First-principles data

With TASK, we obtain for an O vacancy near the interface of nitrided SiO2 on 4H-SiC(11-20) (4.6 Å into the amorphous SiO2 from interface 1, at a site bonded to 2 Si) (remark: one site in one model; shallow levels aren't counted) a stable charge state across the 4H-SiC band gap of 0.00 e.